Calculated properties

DFT (PBEsol) predicts that TiNb3C2N2 (R3m) (+1.5% uniaxial strain along [11-20]) has a calculated band gap of 0.00 eV.
LAK gives VZr2HfS8 (P3m1, No. 156) a calculated band gap of 0.00 eV.
DFT (PBEsol) gives CuAl (P-6m2, No. 187) (fixed CoCu cell) a calculated band gap of 0.00 eV. In the lab, unstrained CuAl (body-centered orthorhombic) shows a band gap of 0 eV (metallic, no gap).
HSE06@PBE gives GaAlN2 (P3m1) (P3m1 order with 33% unlike pairs) a calculated band gap of 3.84 eV.